Simulation summary

| Formula | Symmetry | Case | Method | Work function φ [eV] |
|---|---|---|---|---|
| tetragonal PdPtFe₂ | P4/mmm, no. 123 | (110) surface, 9.5 Å film | GGA-PBEsol | 4.83 |
| tetragonal PtNi | I4₁/amd, no. 141 | (001) surface, 7.6 Å film | DFT-LDA | 5.75 |
| Cu8Si | I4/mmm | (100) surface, 11.3 Å film | GGA-PBEsol | 4.52 |
| tetragonal AlAuTa₂ | P4/mmm, no. 123 | (110) surface, 4.0 Å film | BEEF-vdW | 4.32 |